Simulation summary

[r2SCAN meta-GGA] W₃Au₂Si₆ in #71: formation energy from the elements = -0.1 eV per atom